{"compound": "Zr5Sb4", "space_group": "P63/mcm", "system": "r²SCAN geometry", "method": "r²SCAN + Boltzmann transport with a constant mean free path", "remark": "this method missed its lab check; the mean Hall coefficient's sign depends on the scattering that is assumed; the bands' parts of the mean Hall coefficient nearly cancel, so unequal scattering could change even its sign; so anisotropic that a polycrystal's value can lie far from the mean", "ordinary low-field Hall coefficient RH for B ∥ a at 295 K (negative for electrons) [×10⁻¹⁰ m³/C]": -5.70, "ordinary weak-field Hall coefficient at 295 K with the field along the c axis (negative for electron-like carriers) [×10⁻¹⁰ m³/C]": 16.3, "directionally averaged low-field Hall coefficient R0 at T = 295 K [×10⁻¹⁰ m³/C]": 1.64}
{"compound": "BaZnPb", "space_group": "P63/mmc", "system": "r2SCAN structure", "method": "PBEsol + Boltzmann transport with a constant relaxation time", "remark": "the same calculation in r2SCAN missed its lab check on Hall coefficients for a constant mean free path; a component's sign depends on the scattering that is assumed; so anisotropic that a polycrystal's value can lie far from the mean", "ordinary low-field Hall coefficient RH for B ∥ a at 295 K (negative for electrons) [×10⁻¹⁰ m³/C]": -11.1, "ordinary weak-field Hall coefficient at 295 K with the field along the c axis (negative for electron-like carriers) [×10⁻¹⁰ m³/C]": -152, "directionally averaged low-field Hall coefficient R0 at T = 295 K [×10⁻¹⁰ m³/C]": -57.9}